First-principles data

tetragonal BaAu2F8 (space group I-4)
functional: r2SCAN meta-GGA
r2SCAN gap without the coupling: 3.11 eV

tetragonal TiVMn2 (space group P4/mmm)
functional: r2SCAN meta-GGA
mean spins with what they induce (V): 1.82 μB
mean spins with what they induce (Mn): 1.44 μB

tetragonal Cs2CuAuCl6 (space group I4/mmm)
functional: r2SCAN+rVV10
electron density of states mass: 2.2 m_e
effective density of conduction states at 300 K: 8.3e+19 per cm³
distance to the next conduction band: 3.32 eV
hole mass: 0.37 m_e
hole density of states mass: 1.3 m_e
effective density of valence states at 300 K: 3.6e+19 per cm³

cubic Mn2FeGa (space group Fm-3m)
functional: r2SCAN meta-GGA
nearest neighbours (Mn–Fe): 2.58 Å
nearest neighbours (Mn–Ga): 2.58 Å